Computed values

Within binary-encounter-Bethe (BEB) theory on Hartree-Fock orbitals with an ωB97M-V threshold, gaseous CoCp(CO) (name: carbonyl(cyclopentadienyl)cobalt) (remark: not checked against measurements) is found to have an electron-impact ionization rate coefficient (Maxwellian electrons, kT = 2 eV) of 7.2e-16 m³/s and an electron-impact ionization rate coefficient (Maxwellian electrons, kT = 3 eV) of 4.3e-15 m³/s.